Computed values

* Ca2SCl2 (P-3m1): r²SCAN+D3(BJ) heat of formation -2.70 eV per atom